Relaxed structures from a DFT study of interstitial O near the interface of amorphous SiO2 on amorphous InGaZnO4

They can include metastable forms and reference structures, such as a clean host or a free molecule. Learned potentials proposed many of the starting structures, and made any amorphous part.

A periodic cell (Ga20In20O151Si35Zn20, charge +2), relaxed in r2SCAN:
246
Lattice="11 0 0 0 11 0 0 0 26.3236" pbc="T T T"
O 6.896 4.546 0.043
Si 9.322 10.095 0.12
O 4.712 10.276 0.144
O 7.629 9.976 0.178
O 6.713 1.893 0.405
O 9.761 0.559 0.513
O 1.552 7.467 0.526
Zn 8.826 2.158 0.599
O 4.641 3.766 0.578
Zn 0.457 5.782 0.567
Ga 6.275 0.157 0.721
O 2.15 2.497 0.727
O 2.047 10.399 0.815
In 5.413 5.809 0.934
O 9.552 6.013 1.008
O 6.64 7.49 1.177
O 10.002 9.041 1.184
Zn 3.014 3.875 1.947
In 8.636 7.571 1.897
Ga 0.924 8.746 1.87
In 1.879 1.003 2.185
O 9.059 3.218 2.196
O 1.074 4.733 2.188
O 6.064 10.804 2.496
Zn 4.61 9.392 2.63
O 4.304 5.421 2.683
O 2.725 8.465 2.824
Ga 10.704 3.62 2.862
O 10.979 7.497 3.089
O 6.016 2.861 3.17
O 0.731 10.255 3.152
O 3.505 10.938 3.31
O 0.482 2.041 3.371
O 3.159 2.549 3.431
Zn 7.864 2.489 3.48
Zn 3.675 7.005 3.733
O 8.173 8.558 3.683
Ga 5.554 4.527 3.778
Zn 7.407 10.294 3.846
O 7.015 5.648 3.917
Zn 0.829 5.919 3.852
In 5.026 1.219 3.976
Ga 2.257 9.837 4.138
O 8.563 0.827 4.243
O 5.148 8.244 4.238
O 10.371 4.545 4.498
In 10.653 0.601 4.652
In 9.979 8.182 4.787
O 2.417 6.158 4.94
Zn 6.839 7.424 4.858
Ga 2.543 2.222 5.143
O 6.173 10.909 5.27
O 1.757 0.566 5.403
O 4.769 4.597 5.446
In 8.41 4.954 5.359
O 7.308 3.157 5.579
O 2.647 9.012 5.705
O 10.576 9.845 5.786
O 4.251 1.903 5.901
O 8.588 6.975 5.856
Zn 5.029 9.327 5.93
O 0.186 7.011 6.128
In 7.916 1.223 6.343
O 10.119 1.857 6.317
O 1.867 3.559 6.284
Zn 10.868 3.664 6.294
Ga 3.157 4.981 6.275
Ga 1.906 7.512 6.483
Ga 5.644 3.504 6.702
O 6.205 7.942 6.916
In 1.983 10.485 7.239
O 9.446 4.774 7.281
O 3.032 6.393 7.443
Ga 10.005 6.621 7.521
O 4.253 10.151 7.534
O 8.15 10.504 7.499
Ga 4.496 0.976 7.614
O 6.135 1.825 7.587
Zn 10.02 9.824 7.641
O 6.581 4.902 7.654
O 4.004 3.899 7.893
Ga 7.51 8.814 7.874
O 2.744 1.25 8.225
O 1.57 8.628 8.19
Zn 10.366 1.667 8.325
Zn 5.623 6.593 8.298
O 9.208 8.118 8.304
O 8.498 2.21 8.442
Ga 2.393 3.034 8.433
O 0.301 10.991 8.485
Ga 7.967 4.015 8.561
O 0.564 3.235 8.775
O 0.354 6.147 8.804
Ga 6.82 1.444 9.364
In 2.271 6.957 9.387
O 4.345 7.631 9.471
O 6.826 9.051 9.591
O 5.039 0.702 9.662
Ga 10.778 4.657 9.675
In 4.753 9.616 9.671
Zn 4.852 4.113 9.778
O 6.628 3.266 9.91
O 8.941 4.863 9.912
Zn 0.922 9.611 9.961
O 3.143 3.045 10.245
O 6.237 6.061 10.379
O 3.453 5.575 10.588
O 2.841 10.09 10.702
O 7.687 0.66 10.807
In 3.141 1.105 10.898
In 8.362 9.595 10.864
O 10.327 10.292 10.867
Ga 7.898 5.827 11.139
O 1.38 7.993 11.1
Ga 4.759 6.769 11.246
O 9.807 2.494 11.429
O 0.501 4.957 11.367
Zn 2.346 4.266 11.516
O 8.941 7.271 11.608
In 7.777 2.597 11.748
Ga 10.608 0.865 11.833
O 1.3 1.578 11.958
O 4.765 8.481 12.068
O 5.718 2.352 12.291
In 0.148 6.884 12.368
O 7.534 4.581 12.461
Zn 10.534 3.844 12.652
In 2.706 8.945 12.718
O 7.551 9.456 12.806
O 3.602 0.942 13.001
O 4.571 5.763 13.081
O 9.92 0.026 13.405
O 2.173 6.865 13.419
Si 5.074 1.42 13.504
O 2.496 4.168 13.451
Zn 8.506 7.87 13.453
Ga 5.765 9.163 13.548
In 5.771 4.117 13.555
O 5.965 0.091 13.746
Zn 7.934 0.2 13.738
O 10.117 5.529 13.689
O 10.367 8.355 13.684
O 1.348 10.114 13.764
Si 3.112 5.633 13.915
In 1.948 2.012 13.962
O 8.249 2.116 14.001
O 10.886 2.676 14.138
Si 10.814 9.845 14.153
O 6.777 7.71 14.469
O 4.118 9.163 14.546
O 4.943 2.541 14.65
Si 9.502 2.513 14.985
O 7.074 4.713 15.081
Si 9.825 5.455 15.283
O 3.506 5.644 15.486
O 9.235 3.986 15.652
O 8.772 6.648 15.731
O 10.323 9.959 15.705
Si 7.194 6.98 15.849
O 2.16 2.086 15.937
O 6.417 5.477 15.99
O 0.179 5.66 16.115
Si 4.045 9.702 16.102
O 9.745 1.481 16.189
O 5.386 10.571 16.318
O 2.743 10.579 16.437
O 7.892 10.731 16.527
Si 9.502 10.959 16.678
O 4.482 3.756 17.045
Si 3.658 5.125 17.029
Si 2.481 1.052 17.111
O 6.641 7.685 17.155
O 4.133 8.497 17.167
Si 6.508 0.172 17.295
O 6.321 1.778 17.396
O 2.176 4.961 17.661
Si 0.656 5.515 17.653
O 4.549 6.134 17.947
O 3.789 1.449 17.999
Si 4.987 2.537 17.96
Si 5.206 7.598 17.966
O 1.254 0.987 18.149
O 9.957 10.743 18.197
O 0.62 7.009 18.28
O 10.645 4.553 18.479
O 6.421 10.553 18.787
Si 10.943 0.732 19.035
O 10.081 2.083 19.269
O 5.367 3.112 19.428
O 5.661 8.119 19.427
Si 1.158 7.4 19.745
O 2.616 8.11 19.663
Si 10.364 3.588 19.757
Si 5.827 9.654 19.989
O 0.358 0.065 20.433
O 3.132 4.056 20.413
O 4.306 10.008 20.431
O 0.154 8.43 20.485
O 1.309 6.038 20.593
O 0.676 3.51 20.686
Si 4.707 3.879 20.678
O 9.135 4.138 20.685
O 5.276 5.388 20.888
Si 3.316 8.835 20.945
Si 1.782 4.586 21.099
Si 0.596 9.752 21.331
O 6.716 9.806 21.315
O 4.041 7.668 21.819
O 2.143 9.562 21.782
O 4.944 3.032 22.032
Si 5.021 6.416 22.113
Si 8.825 3.981 22.268
O 7.529 3.06 22.511
O 6.481 6.986 22.463
O 1.946 4.704 22.694
O 10.763 9.897 22.682
Si 6.713 10.395 22.844
O 6.044 0.865 22.909
O 8.896 8.069 22.884
Si 6.1 2.464 23.001
O 10.15 3.417 23.002
O 8.552 5.423 23.029
Si 7.865 6.893 23.245
O 8.284 10.628 23.197
O 4.395 5.552 23.365
Si 9.418 9.514 23.437
Si 2.942 5.032 23.907
O 6.013 9.404 23.891
O 5.789 2.939 24.524
Si 10.564 3.417 24.571
O 0.731 2.329 24.82
O 2.978 3.66 24.789
O 2.367 6.303 24.753
O 7.589 6.923 24.859
O 9.744 9.466 25.014
O 2.83 9.059 25.086
O 2.981 0.891 25.15
O 10.895 4.908 25.176
O 9.128 3.149 25.327
Si 2.24 2.344 25.428
In 8.71 5.255 25.634
In 6.184 8.442 25.65
Si 2.755 7.548 25.715
Si 3.127 10.443 25.915
Si 5.949 3.224 26.102
O 4.31 7.273 26.202

A periodic cell (Ga20In20O151Si35Zn20, charge +2), relaxed in r2SCAN:
246
Lattice="11 0 0 0 11 0 0 0 26.3236" pbc="T T T"
O 6.887 4.558 0.007
Si 9.319 10.097 0.112
O 4.735 10.288 0.11
O 7.628 9.979 0.174
O 6.727 1.905 0.418
O 9.76 0.563 0.503
O 1.554 7.483 0.514
Zn 8.836 2.165 0.606
O 4.651 3.765 0.593
Zn 0.453 5.798 0.567
Ga 6.285 0.167 0.72
O 2.172 2.501 0.733
O 2.077 10.407 0.816
In 5.407 5.818 0.916
O 9.541 6.03 0.987
O 6.611 7.514 1.172
O 10.003 9.049 1.181
In 8.612 7.585 1.866
Ga 0.943 8.745 1.865
Zn 3.03 3.877 1.956
In 1.918 1.004 2.189
O 9.077 3.229 2.198
O 1.096 4.74 2.175
O 6.08 10.803 2.494
Zn 4.648 9.38 2.639
O 4.325 5.423 2.686
Ga 10.735 3.614 2.843
O 2.767 8.459 2.817
O 0.024 7.489 3.071
O 6.039 2.854 3.176
O 0.761 10.242 3.156
O 0.495 2.026 3.344
O 3.536 10.938 3.316
O 3.182 2.55 3.452
Zn 7.887 2.48 3.477
Zn 3.709 7.004 3.742
O 8.192 8.554 3.668
Ga 5.577 4.524 3.772
Zn 7.439 10.296 3.829
O 7.037 5.646 3.907
Zn 0.865 5.918 3.856
In 5.053 1.219 3.994
Ga 2.293 9.825 4.129
O 8.59 0.826 4.232
O 5.181 8.243 4.248
O 10.414 4.538 4.476
In 10.682 0.597 4.643
In 10.014 8.182 4.755
Zn 6.881 7.425 4.856
O 2.453 6.15 4.954
Ga 2.581 2.209 5.169
In 8.449 4.931 5.316
O 6.219 10.913 5.27
O 1.777 0.562 5.42
O 4.804 4.58 5.447
O 7.335 3.146 5.593
O 2.688 9.019 5.7
O 8.643 6.95 5.82
O 10.522 9.854 5.776
O 4.28 1.883 5.938
Zn 5.077 9.351 5.937
O 0.249 7.033 6.099
In 7.946 1.196 6.341
O 10.148 1.841 6.309
O 1.893 3.559 6.284
Zn 10.9 3.645 6.266
Ga 3.191 4.962 6.274
Ga 1.972 7.513 6.49
Ga 5.666 3.484 6.714
O 6.249 7.952 6.89
O 9.489 4.753 7.224
In 2.046 10.479 7.252
O 3.233 6.441 7.406
Ga 10.045 6.6 7.462
O 6.172 1.818 7.603
Zn 10.012 9.818 7.639
O 4.293 10.13 7.564
O 8.127 10.504 7.582
Ga 4.545 0.95 7.681
O 6.553 4.89 7.7
O 4.023 3.922 7.907
Ga 7.529 8.773 7.939
Zn 5.341 6.585 8.032
O 1.642 8.605 8.177
O 2.785 1.246 8.281
Zn 10.421 1.655 8.309
O 9.248 8.078 8.276
O 8.546 2.206 8.436
Ga 2.449 3.044 8.474
Ga 7.979 4.001 8.55
O 0.336 10.957 8.464
O 0.477 6.112 8.693
O 0.609 3.209 8.797
Ga 6.911 1.405 9.344
In 2.336 6.976 9.405
O 4.428 7.582 9.501
Ga 10.832 4.683 9.614
O 5.104 0.665 9.684
O 6.895 8.972 9.674
O 8.989 5 9.757
In 4.821 9.568 9.768
Zn 4.951 4.143 9.869
O 6.704 3.212 9.962
Zn 0.933 9.625 9.959
O 3.211 3.069 10.271
O 3.418 5.602 10.642
O 6.221 5.863 10.62
O 2.865 10.09 10.718
O 7.689 0.614 10.832
In 3.125 1.112 10.875
Ga 7.987 6.007 10.942
O 10.344 10.323 10.851
In 8.402 9.567 10.983
O 1.369 8.011 11.077
O 0.465 4.967 11.334
O 9.713 2.493 11.434
Ga 4.77 6.688 11.393
Zn 2.327 4.258 11.529
O 8.957 7.381 11.612
Ga 10.583 0.891 11.828
In 7.668 2.48 11.845
O 1.268 1.612 11.91
O 4.765 8.473 12.057
O 8.151 4.59 12.293
In 0.16 6.922 12.379
O 5.744 2.668 12.567
Zn 10.404 3.899 12.602
In 2.695 8.965 12.72
O 7.574 9.449 12.917
O 3.598 1.124 12.957
O 4.508 5.705 13.164
O 7.425 5.191 13.305
O 9.876 0.044 13.383
O 2.14 6.903 13.422
O 2.379 4.19 13.467
O 5.928 0.15 13.605
Si 5.056 1.52 13.559
Zn 8.454 7.804 13.596
Ga 5.742 9.171 13.559
O 10.223 5.546 13.686
O 10.346 8.383 13.682
O 1.318 10.166 13.717
Zn 7.895 0.153 13.893
In 1.88 2.052 13.936
Si 3.034 5.639 13.932
O 8.18 2.086 14.035
O 10.805 2.699 14.069
Si 10.791 9.878 14.129
In 5.69 4.188 14.243
O 6.6 7.742 14.474
O 4.056 9.245 14.497
O 4.88 2.4 14.886
Si 9.451 2.556 14.969
Si 9.74 5.477 15.241
O 9.07 4.034 15.523
O 3.366 5.623 15.516
O 8.63 6.663 15.494
O 6.306 5.332 15.75
Si 6.977 6.761 15.73
O 10.324 10.029 15.687
O 2.048 2.052 15.921
Si 4.027 9.72 16.075
O 9.743 1.557 16.194
O 0.029 5.689 16.163
O 5.368 10.608 16.244
O 7.869 10.821 16.414
O 2.713 10.564 16.453
Si 9.485 0.023 16.648
Si 2.421 1.039 17.102
O 4.388 3.78 17.081
Si 3.548 5.141 17.069
O 6.626 7.494 17.118
O 4.178 8.496 17.1
Si 6.48 0.205 17.235
O 6.273 1.803 17.385
O 2.059 4.941 17.679
Si 0.551 5.528 17.678
Si 5.209 7.551 17.918
O 3.734 1.454 17.974
Si 4.929 2.545 17.954
O 4.403 6.16 17.993
O 1.202 0.968 18.154
O 9.877 10.781 18.18
O 0.559 7.021 18.304
O 10.54 4.573 18.509
O 6.434 10.541 18.708
Si 10.884 0.735 19.038
O 10.036 2.09 19.29
O 5.326 3.087 19.43
O 5.667 8.116 19.369
O 2.59 8.134 19.632
Si 10.306 3.597 19.78
Si 1.144 7.406 19.75
Si 5.834 9.648 19.919
O 0.29 0.054 20.431
O 3.101 4.019 20.424
O 4.313 10.018 20.359
O 0.148 8.421 20.517
O 1.329 6.046 20.594
O 0.631 3.53 20.688
Si 4.68 3.868 20.677
O 9.086 4.139 20.721
O 5.237 5.383 20.863
Si 3.317 8.861 20.895
Si 1.759 4.582 21.098
Si 0.593 9.757 21.333
O 6.713 9.814 21.255
O 2.157 9.607 21.739
O 4.047 7.695 21.775
O 4.938 3.039 22.039
Si 5.005 6.427 22.078
Si 8.806 3.978 22.305
O 6.48 6.964 22.43
O 7.518 3.054 22.561
O 1.922 4.694 22.697
O 10.786 9.884 22.704
Si 6.717 10.387 22.791
O 6.037 0.852 22.882
O 8.893 8.06 22.876
Si 6.081 2.449 23.007
O 10.145 3.418 23.017
O 8.539 5.418 23.08
O 8.29 10.621 23.144
Si 7.845 6.901 23.244
O 4.371 5.577 23.338
Si 9.417 9.508 23.422
O 6.032 9.384 23.84
Si 2.926 5.049 23.894
O 5.755 2.897 24.537
Si 10.573 3.425 24.581
O 2.35 6.327 24.73
O 0.742 2.341 24.832
O 2.979 3.689 24.799
O 7.561 6.947 24.856
O 9.722 9.467 25.004
O 2.992 0.909 25.145
O 2.834 9.077 25.073
O 10.901 4.92 25.177
O 9.14 3.16 25.343
Si 2.254 2.362 25.432
In 8.705 5.27 25.606
In 6.163 8.465 25.628
Si 2.75 7.563 25.695
Si 3.142 10.459 25.902
Si 5.949 3.223 26.102
O 4.304 7.277 26.178

A periodic cell (Ga20In20O151Si35Zn20, charge +2), relaxed in r2SCAN:
246
Lattice="11 0 0 0 11 0 0 0 26.3236" pbc="T T T"
O 6.883 4.552 0
Si 9.318 10.097 0.112
O 4.74 10.287 0.102
O 7.627 9.973 0.175
O 6.725 1.901 0.425
O 9.751 0.562 0.516
O 1.553 7.479 0.521
Zn 8.834 2.169 0.621
O 4.649 3.759 0.59
Zn 0.449 5.794 0.576
Ga 6.285 0.161 0.729
O 2.171 2.505 0.74
O 2.084 10.41 0.828
In 5.403 5.81 0.914
O 9.537 6.03 0.992
O 6.605 7.509 1.173
O 10.003 9.043 1.175
In 8.605 7.586 1.869
Ga 0.939 8.743 1.873
Zn 3.028 3.876 1.968
In 1.919 1.007 2.201
O 9.066 3.239 2.21
O 1.085 4.739 2.187
O 6.08 10.791 2.504
O 4.328 5.417 2.69
Zn 4.654 9.372 2.672
O 2.773 8.457 2.825
Ga 10.723 3.62 2.864
O 0.019 7.496 3.086
O 6.027 2.85 3.184
O 0.759 10.239 3.165
O 0.477 2.023 3.339
O 3.538 10.933 3.337
O 3.166 2.543 3.456
Zn 7.88 2.504 3.5
O 8.181 8.547 3.67
Ga 5.579 4.523 3.786
Zn 3.707 6.995 3.75
Zn 7.448 10.294 3.839
O 7.041 5.64 3.93
Zn 0.856 5.919 3.861
In 5.058 1.209 4.01
Ga 2.29 9.819 4.136
O 8.58 0.839 4.246
O 5.177 8.232 4.29
O 10.409 4.538 4.506
In 10.676 0.607 4.65
In 9.994 8.182 4.767
Zn 6.876 7.414 4.884
O 2.445 6.149 4.95
Ga 2.583 2.207 5.18
O 6.231 10.893 5.286
O 1.757 0.567 5.428
In 8.444 4.939 5.369
O 4.802 4.574 5.459
O 7.34 3.148 5.587
O 2.648 9.019 5.716
O 8.623 6.96 5.848
O 10.431 9.88 5.782
O 4.277 1.866 5.935
Zn 5.09 9.323 5.976
O 0.214 7.043 6.116
O 10.145 1.863 6.322
O 1.91 3.558 6.303
Zn 10.913 3.672 6.308
Ga 3.198 4.98 6.289
In 7.943 1.205 6.35
Ga 1.935 7.509 6.491
Ga 5.679 3.502 6.738
O 6.26 7.951 6.97
O 9.494 4.774 7.283
In 2.05 10.492 7.262
O 3.087 6.409 7.438
Ga 10.025 6.637 7.504
O 6.184 1.825 7.599
O 4.288 10.137 7.561
Ga 4.555 0.961 7.683
O 6.624 4.9 7.678
Zn 9.996 9.868 7.66
O 8.093 10.573 7.676
O 4.058 3.917 7.921
Ga 7.524 8.825 7.983
O 1.617 8.638 8.205
O 2.793 1.256 8.275
Zn 10.427 1.684 8.324
Zn 5.624 6.563 8.306
O 9.243 8.138 8.288
O 8.563 2.207 8.45
Ga 2.455 3.053 8.458
O 0.335 10.994 8.472
Ga 8.001 4.003 8.592
O 0.616 3.248 8.773
O 0.4 6.167 8.769
Ga 6.938 1.356 9.349
In 2.323 6.961 9.389
O 4.409 7.591 9.496
Ga 10.801 4.684 9.636
O 5.115 0.663 9.671
O 6.864 8.977 9.714
In 4.789 9.578 9.75
O 6.706 3.191 9.913
Zn 4.942 4.091 9.884
O 8.967 4.919 9.89
Zn 0.919 9.606 9.937
O 3.202 3.061 10.267
O 6.216 5.912 10.478
O 3.418 5.602 10.623
O 2.858 10.107 10.717
O 10.321 10.276 10.829
O 7.698 0.593 10.879
In 3.14 1.118 10.902
In 8.379 9.515 11.028
O 1.393 8.019 11.078
Ga 7.927 5.81 11.185
O 0.499 4.947 11.338
O 9.772 2.479 11.373
Ga 4.78 6.702 11.358
Zn 2.351 4.258 11.528
O 8.979 7.306 11.563
Ga 10.578 0.864 11.778
In 7.745 2.562 11.793
O 1.271 1.563 11.913
O 4.745 8.5 12.04
O 5.703 2.598 12.321
In 0.207 6.875 12.338
O 7.766 4.544 12.536
Zn 10.435 3.868 12.589
In 2.674 8.951 12.702
O 3.597 1.159 13.007
O 4.524 5.653 13.077
O 7.567 9.376 13.06
O 9.878 0.023 13.346
O 2.187 6.867 13.392
O 6.838 6.852 13.423
Si 5.089 1.592 13.477
O 2.378 4.167 13.464
Zn 8.604 7.736 13.515
Ga 5.686 9.291 13.484
O 5.935 0.197 13.551
O 10.185 5.563 13.649
O 10.416 8.378 13.65
O 1.338 10.18 13.732
In 6.064 4.319 13.837
Zn 7.903 0.171 13.874
In 1.857 2.04 13.935
Si 3.082 5.594 13.91
O 8.19 2.081 14.022
O 10.812 2.703 14.091
Si 10.805 9.888 14.113
O 4.052 9.285 14.477
O 6.289 7.587 14.566
O 5.137 2.615 14.708
Si 9.444 2.56 14.964
Si 9.746 5.476 15.205
O 8.609 6.676 15.442
O 9.074 4.045 15.516
O 3.403 5.638 15.492
O 6.409 5.14 15.651
O 10.316 10.029 15.664
Si 6.993 6.583 15.787
O 2.167 2.017 15.903
O 0.01 5.72 16.147
Si 4.037 9.716 16.067
O 9.735 1.559 16.192
O 5.373 10.618 16.22
O 7.874 10.804 16.415
O 2.721 10.519 16.511
Si 9.488 0.023 16.637
Si 3.546 5.101 17.023
O 4.236 8.462 17.048
Si 2.454 1.02 17.117
O 4.372 3.735 17.064
O 6.627 7.352 17.13
Si 6.486 0.199 17.226
O 6.284 1.794 17.384
O 2.046 4.91 17.618
Si 0.551 5.521 17.654
Si 5.196 7.5 17.917
O 3.764 1.419 18.003
Si 4.941 2.534 17.956
O 4.383 6.117 17.978
O 1.208 0.998 18.139
O 9.898 10.777 18.163
O 0.58 7.01 18.288
O 10.54 4.572 18.495
O 6.435 10.514 18.689
Si 10.896 0.74 19.025
O 10.038 2.088 19.283
O 5.67 8.094 19.348
O 5.343 3.099 19.423
O 2.604 8.122 19.619
Si 1.156 7.397 19.736
Si 10.309 3.597 19.77
Si 5.836 9.628 19.904
O 4.317 10.003 20.341
O 0.305 0.051 20.413
O 3.105 4.01 20.416
O 0.157 8.416 20.495
O 1.338 6.04 20.584
O 0.635 3.529 20.678
Si 4.685 3.867 20.672
O 9.093 4.137 20.719
O 5.235 5.385 20.861
Si 3.321 8.852 20.888
Si 1.765 4.577 21.092
O 6.712 9.795 21.242
Si 0.597 9.752 21.317
O 2.16 9.599 21.727
O 4.052 7.693 21.772
O 4.944 3.038 22.034
Si 5.007 6.424 22.082
Si 8.811 3.975 22.304
O 6.483 6.958 22.431
O 7.522 3.049 22.558
O 1.927 4.692 22.691
O 10.787 9.877 22.686
Si 6.719 10.378 22.778
O 6.04 0.844 22.859
O 8.896 8.056 22.879
Si 6.086 2.441 23.002
O 10.147 3.416 23.021
O 8.541 5.415 23.078
O 8.293 10.618 23.121
Si 7.848 6.897 23.247
O 4.37 5.575 23.341
Si 9.42 9.509 23.413
O 6.041 9.379 23.833
Si 2.923 5.05 23.895
O 5.758 2.879 24.534
Si 10.572 3.422 24.587
O 2.344 6.331 24.726
O 0.741 2.34 24.838
O 2.974 3.692 24.801
O 7.563 6.944 24.858
O 9.725 9.486 24.996
O 2.829 9.079 25.082
O 2.991 0.911 25.153
O 10.899 4.918 25.182
O 9.14 3.155 25.35
Si 2.253 2.364 25.439
In 8.704 5.266 25.612
In 6.158 8.464 25.628
Si 2.746 7.562 25.699
Si 3.143 10.46 25.91
Si 5.947 3.214 26.1
O 4.301 7.271 26.174

A periodic cell (Ga20In20O151Si35Zn20, charge +1, net moment 1 μB), relaxed in r2SCAN:
246
Lattice="11 0 0 0 11 0 0 0 26.3236" pbc="T T T"
O 4.778 10.29 0.045
O 7.623 9.959 0.245
Si 9.312 10.069 0.15
O 6.726 1.886 0.348
O 9.772 0.542 0.457
O 4.66 3.74 0.543
O 1.558 7.487 0.525
Zn 8.842 2.143 0.58
Zn 0.456 5.795 0.595
Ga 6.28 0.166 0.741
O 2.185 2.513 0.744
O 2.149 10.444 0.819
In 5.403 5.783 0.897
O 9.547 6.015 1.008
O 6.638 7.452 1.154
O 10.003 9.032 1.222
In 8.616 7.559 1.904
Ga 0.926 8.711 1.926
Zn 3.015 3.88 1.983
In 1.926 1.003 2.207
O 9.057 3.198 2.183
O 1.066 4.724 2.2
O 6.042 10.8 2.509
O 4.309 5.406 2.671
Zn 4.6 9.385 2.715
Ga 10.693 3.6 2.859
O 2.708 8.459 2.861
O 10.984 7.457 3.111
O 0.765 10.274 3.117
O 6.016 2.846 3.157
O 0.495 2.034 3.371
O 3.512 10.932 3.38
Zn 7.87 2.463 3.478
O 3.17 2.552 3.474
O 8.156 8.516 3.698
Ga 5.562 4.513 3.775
Zn 3.669 6.992 3.759
O 7.03 5.621 3.931
Zn 0.82 5.875 3.893
Zn 7.402 10.262 3.856
In 5.045 1.219 4.013
O 8.571 0.791 4.221
Ga 2.232 9.843 4.195
O 5.146 8.225 4.26
O 10.363 4.491 4.516
In 10.65 0.588 4.618
In 9.942 8.099 4.807
Zn 6.824 7.39 4.893
O 2.412 6.13 4.956
Ga 2.574 2.205 5.194
O 6.19 10.912 5.3
O 1.768 0.562 5.447
In 8.394 4.908 5.391
O 4.793 4.599 5.454
O 7.304 3.098 5.566
O 10.74 9.761 5.643
O 2.7 8.983 5.726
O 4.292 1.916 5.948
O 8.584 6.93 5.908
Zn 5.03 9.316 5.975
O 0.163 6.956 6.173
In 7.873 1.147 6.35
O 1.865 3.544 6.329
Zn 10.843 3.548 6.294
Ga 3.182 4.987 6.295
O 10.059 1.741 6.369
Ga 1.878 7.513 6.522
Ga 5.675 3.486 6.71
O 6.175 7.934 6.941
O 8.29 10.212 7.204
O 9.448 4.645 7.277
In 2.105 10.461 7.296
Zn 10.138 10.069 7.415
O 3.06 6.404 7.457
Ga 9.993 6.472 7.548
O 4.286 10.195 7.579
Ga 4.548 1.013 7.695
O 6.202 1.837 7.66
O 6.611 4.83 7.706
O 4.021 3.907 7.885
Ga 7.518 8.713 7.938
O 1.499 8.597 8.134
O 2.774 1.301 8.269
Zn 5.574 6.613 8.293
O 0.379 0.02 8.423
Zn 10.358 1.669 8.434
Ga 2.381 3.089 8.41
O 8.482 2.16 8.611
O 8.78 7.471 8.597
Ga 7.996 3.994 8.665
O 0.56 3.205 8.834
O 0.396 6.106 8.822
In 2.31 7.018 9.411
O 4.331 7.752 9.47
Ga 6.809 1.538 9.554
O 6.938 9.389 9.572
O 5.04 0.802 9.691
Zn 4.839 4.153 9.769
Ga 10.862 4.639 9.78
In 4.815 9.703 9.799
O 9.013 4.922 9.945
Zn 0.826 9.67 9.949
O 6.607 3.364 10.105
O 3.096 3.13 10.246
O 6.421 6.414 10.181
Ga 8.251 6.608 10.313
O 3.658 5.618 10.547
O 2.729 10.15 10.491
In 2.998 1.158 10.728
O 10.299 10.612 10.759
In 8.396 9.829 11.022
O 7.555 0.84 11.112
O 1.395 8.082 11.062
Ga 4.918 6.898 11.235
O 0.699 5.012 11.4
O 9.222 7.728 11.39
O 9.757 2.67 11.518
Zn 2.569 4.388 11.624
Ga 10.57 1.052 11.885
O 4.836 8.742 11.929
In 7.679 2.794 12.016
O 1.343 1.603 12.085
O 7.815 5.929 12.418
In 0.21 7.007 12.367
O 3.824 0.46 12.527
In 2.77 9.225 12.593
Zn 10.768 3.862 12.702
O 5.659 2.592 12.86
O 7.586 9.455 12.907
O 7.786 4.75 12.988
O 4.665 6.257 13.031
O 9.907 0.058 13.383
Si 4.909 1.227 13.44
O 2.174 7.184 13.437
Zn 8.451 7.77 13.447
O 2.917 4.484 13.528
O 10.344 5.544 13.644
Ga 5.756 9.192 13.559
O 10.382 8.41 13.724
Zn 7.923 0.218 13.814
O 1.338 10.28 13.838
O 5.982 0.114 13.887
Si 3.274 6.088 13.856
O 8.276 2.119 14.052
In 1.837 1.482 14.16
O 10.938 2.621 14.167
Si 10.777 9.902 14.173
In 4.902 3.895 14.433
O 6.52 7.764 14.468
O 4.036 9.273 14.504
O 3.985 1.949 14.591
Si 9.537 2.553 15.005
O 6.281 5.095 15.24
Si 9.76 5.49 15.157
O 8.527 6.555 15.255
O 3.55 5.939 15.489
Si 6.869 6.553 15.481
O 9.214 4.035 15.558
O 10.313 10.058 15.726
O 1.666 1.766 16.142
Si 4.036 9.624 16.104
O 10.948 5.875 16.162
O 9.712 1.57 16.268
O 5.347 10.513 16.385
O 7.861 10.828 16.49
O 2.74 10.429 16.618
Si 9.471 0.038 16.699
O 4.322 3.796 16.766
Si 3.539 5.249 16.974
O 6.599 7.053 17.001
O 4.234 8.318 17.018
Si 6.468 0.235 17.247
O 6.171 1.844 17.206
Si 2.343 0.879 17.272
O 2.04 4.99 17.495
Si 0.525 5.58 17.624
Si 4.856 2.607 17.804
Si 5.281 7.419 17.857
O 3.674 1.539 17.955
O 4.402 6.06 18.071
O 9.883 10.754 18.223
O 0.57 7.032 18.331
O 1.325 0.692 18.511
O 10.592 4.565 18.473
O 6.472 10.71 18.78
Si 10.859 0.655 19.164
O 5.28 3.283 19.207
O 5.822 8.153 19.204
O 10.094 2.079 19.262
O 2.611 8.126 19.617
Si 10.353 3.588 19.744
Si 1.171 7.397 19.768
Si 5.897 9.653 19.867
O 4.362 9.983 20.278
O 3.124 4.004 20.444
O 0.036 0.019 20.63
Si 4.718 3.912 20.585
O 1.375 6.032 20.592
O 0.187 8.396 20.565
O 0.669 3.516 20.664
O 9.138 4.129 20.694
O 5.243 5.428 20.82
Si 3.339 8.881 20.858
Si 1.78 4.568 21.108
O 6.74 9.751 21.234
Si 0.589 9.725 21.414
O 2.193 9.681 21.672
O 4.07 7.724 21.751
O 5.092 3.003 21.866
Si 5.005 6.439 22.063
Si 8.865 3.967 22.284
O 6.479 6.95 22.433
O 7.614 2.995 22.539
O 1.907 4.688 22.706
O 6.112 0.821 22.834
Si 6.799 10.354 22.76
Si 6.154 2.422 22.937
O 8.907 8.017 22.859
O 10.904 9.716 22.857
O 10.21 3.445 23.008
O 8.54 5.396 23.04
O 8.387 10.586 23.062
Si 7.851 6.87 23.238
O 4.354 5.563 23.292
Si 9.449 9.438 23.453
O 6.146 9.37 23.841
Si 2.916 5.065 23.895
O 5.764 2.896 24.448
Si 10.6 3.44 24.585
O 2.363 6.36 24.713
O 0.763 2.349 24.84
O 2.982 3.712 24.802
O 7.574 6.916 24.846
O 9.639 9.379 25.047
O 3.024 0.936 25.133
O 2.841 9.092 25.074
O 10.925 4.93 25.19
O 9.159 3.163 25.321
Si 2.273 2.376 25.445
In 8.72 5.261 25.629
In 6.195 8.46 25.648
Si 2.755 7.582 25.706
Si 3.176 10.48 25.892
Si 5.95 3.205 26.032
O 4.309 7.279 26.181
O 6.882 4.54 26.269
